DFT results

NiTi₂O₂(PO₄)₂ (space group P2₁/c) by r²SCAN+U -> second-order elastic constant C11 254 GPa, second-order elastic constant C12 78.9 GPa, second-order elastic constant C13 93.5 GPa, second-order elastic constant C22 158 GPa, second-order elastic constant C23 72.6 GPa, second-order elastic constant C33 177 GPa
Sr₂ZnBiP (space group Cmc2₁) by r²SCAN+rVV10 -> second-order elastic constant C44 14.7 GPa, second-order elastic constant C55 36.1 GPa, second-order elastic constant C66 31.8 GPa
Tc₂Al (space group I4/mmm) by r²SCAN -> second-order elastic constant C11 392 GPa, second-order elastic constant C12 160 GPa, second-order elastic constant C13 197 GPa, second-order elastic constant C33 313 GPa, second-order elastic constant C44 176 GPa, second-order elastic constant C66 186 GPa
YPt₃Al₂ (space group P6₃/mmc) by r²SCAN -> second-order elastic constant C11 274 GPa, second-order elastic constant C12 129 GPa, second-order elastic constant C13 98.8 GPa, second-order elastic constant C33 201 GPa, second-order elastic constant C44 73.4 GPa
BaLa₄S₅ (space group C2/m) by r²SCAN+rVV10 -> second-order elastic constant C44 35.1 GPa, second-order elastic constant C55 50.2 GPa, second-order elastic constant C66 72.0 GPa, second-order elastic constant C15 -11.0 GPa, second-order elastic constant C25 -22.6 GPa, second-order elastic constant C35 31.0 GPa
MgGa₂SiAs₄ (space group I4̄2m) by r²SCAN -> second-order elastic constant C11 108 GPa, second-order elastic constant C12 48.6 GPa, second-order elastic constant C13 51.8 GPa, second-order elastic constant C33 98.3 GPa, second-order elastic constant C44 51.9 GPa, second-order elastic constant C66 48.4 GPa
CaAg₃F₆ (space group Cmmm) by r²SCAN (remark: elastically unstable) -> second-order elastic constant C11 88.7 GPa, second-order elastic constant C12 50.7 GPa, second-order elastic constant C13 52.0 GPa, second-order elastic constant C22 102 GPa, second-order elastic constant C23 60.7 GPa, second-order elastic constant C33 77.5 GPa
SeF₄ (space group P2₁2₁2₁) by r²SCAN+rVV10 -> second-order elastic constant C11 13.6 GPa, second-order elastic constant C12 9.9 GPa, second-order elastic constant C13 11.8 GPa, second-order elastic constant C22 17.7 GPa, second-order elastic constant C23 14.5 GPa, second-order elastic constant C33 26.6 GPa
LaMo₂O₇F (space group P2/c) by r²SCAN -> second-order elastic constant C44 36.1 GPa, second-order elastic constant C55 15.6 GPa, second-order elastic constant C66 7.3 GPa, second-order elastic constant C15 0.4 GPa, second-order elastic constant C25 0.4 GPa, second-order elastic constant C35 -5.7 GPa
ScNbRh₆ (space group Fm3̄m) by r²SCAN -> second-order elastic constant C11 361 GPa, second-order elastic constant C12 179 GPa, second-order elastic constant C44 167 GPa
Ag2CdSnS4 (space group I-42m) by r²SCAN+rVV10 -> second-order elastic constant C11 69.7 GPa, second-order elastic constant C12 57.1 GPa, second-order elastic constant C13 55.2 GPa, second-order elastic constant C33 74.6 GPa, second-order elastic constant C44 16.5 GPa, second-order elastic constant C66 22.5 GPa
V₆PdSi (space group Pm3̄) by r²SCAN -> second-order elastic constant C11 354 GPa, second-order elastic constant C12 132 GPa, second-order elastic constant C44 81.1 GPa